crystal & system & theory & remark & O K-edge XAS onset shift vs. the same atom in the defect-free structure [eV] & E$_{centroid}$(with defect) − E$_{centroid}$(without defect) for the same atom's O K-edge absorption [eV] \\
\hline
a-In-Zn-O (cation ratio In:Zn = 1:5) & O atom (of a hydroxyl; neighbours Zn at 2.06 Å (which has 4 O), Zn at 2.07 Å (4 O), Zn at 2.09 Å (4 O); H at 0.970 Å; 0.97 Å from the defect) at interstitial H (charge +1; as a hydroxyl; nearest metals Zn at 2.4 Å, Zn at 2.5 Å, Zn at 2.5 Å, Zn at 2.6 Å and Zn at 2.7 Å) & r²SCAN with half a core hole & such values missed their lab check; a learned potential made the glass; includes a lasting rearrangement of the glass & 1.60 & 1.26 \\
amorphous indium gallium zinc oxide with an atomic ratio of In:Ga:Zn = 1:4:1 & O atom (neighbours Ga at 1.88 Å (which has 4 O), Ga at 1.96 Å (5 O), Ga at 2.02 Å (5 O); 2.61 Å from the defect) at an O vacancy (charge +2; the missing O was bonded to 1 In and 2 Ga; nearest metals In at 1.8 Å, Ga at 2.2 Å, Ga at 2.5 Å, In at 3.2 Å and Ga at 3.5 Å) & r²SCAN with a full core hole & such values missed their lab check; a learned potential made the glass; includes a lasting rearrangement of the glass & 0.23 & -0.21 \\
a-Ga-Zn-O (cation ratio Ga:Zn = 2:1) & O atom (neighbours Ga at 1.84 Å (which has 4 O), Ga at 1.89 Å (3 O), Zn at 2.05 Å (4 O); 2.44 Å from the defect) at an O vacancy (charge 0; the missing O was bonded to 2 Ga and 1 Zn; nearest metals Ga at 1.4 Å, Ga at 1.7 Å, Zn at 2.1 Å, Ga at 3.5 Å and Ga at 3.8 Å) & LAK with a full core hole on r²SCAN geometries & such values missed their lab check; a learned potential made the glass & 0.07 & 0.21 \\
reduced-density amorphous InGaZnO$_4$ (ρ = 5.53 g cm⁻³) & O atom (of a hydroxyl; neighbours Ga at 1.92 Å (which has 5 O), Zn at 2.09 Å (4 O), Zn at 2.13 Å (4 O); H at 0.979 Å; 0.98 Å from the defect) at interstitial H (charge +1; as a hydroxyl; nearest metals Zn at 2.4 Å, Zn at 2.4 Å, Zn at 2.4 Å, Ga at 2.4 Å and In at 2.7 Å) & r²SCAN with half a core hole & such values missed their lab check; a learned potential made the glass & 2.14 & 1.16 \\
amorphous indium gallium zinc oxide with an atomic ratio of In:Ga:Zn = 1:3:6 & O atom (of a hydroxyl; neighbours Ga at 1.87 Å (which has 5 O), Zn at 2.05 Å (4 O); H at 1.022 Å; 1.02 Å from the defect) at interstitial H (charge +1; as a hydroxyl; nearest metals Ga at 2.4 Å, Ga at 2.5 Å, Zn at 2.6 Å, Zn at 2.7 Å and Ga at 2.9 Å) & LAK with a full core hole on r²SCAN geometries & such values missed their lab check; a learned potential made the glass & 1.37 & 0.86 \\
amorphous In-Zn oxide (In:Zn = 5:1) & O atom (neighbours In at 2.10 Å (which has 5 O), In at 2.11 Å (5 O), In at 2.14 Å (5 O); 1.68 Å from the defect) at an O vacancy (charge +2; the missing O was bonded to 3 In and 1 Zn; nearest metals In at 2.2 Å, In at 2.3 Å, Zn at 2.7 Å, In at 2.7 Å and In at 3.4 Å) & LAK with a full core hole on r²SCAN geometries & such values missed their lab check; a learned potential made the glass & 0.09 & 0.02 \\
a-Ga-Zn-O (cation ratio Ga:Zn = 5:1) & O atom (neighbours Ga at 1.77 Å (which has 4 O), Ga at 1.79 Å (4 O); 2.09 Å from the defect) at an O vacancy (charge +2; the missing O was bonded to 3 Ga; nearest metals Ga at 1.6 Å, Ga at 2.2 Å, Ga at 2.6 Å, Ga at 3.3 Å and Ga at 3.4 Å) & r²SCAN with half a core hole & such values missed their lab check; a learned potential made the glass; includes a lasting rearrangement of the glass & -1.02 & -0.36 \\
amorphous indium gallium zinc oxide with an atomic ratio of In:Ga:Zn = 5:1:3 & O atom (of a hydroxyl; neighbours In at 2.21 Å (which has 6 O), In at 2.24 Å (5 O), In at 2.37 Å (6 O); H at 0.992 Å; 0.99 Å from the defect) at interstitial H (charge +1; as a hydroxyl; nearest metals Ga at 2.5 Å, In at 2.6 Å, In at 2.6 Å, In at 2.9 Å and In at 3.1 Å) & r²SCAN with half a core hole & such values missed their lab check; a learned potential made the glass & 1.88 & 1.61 \\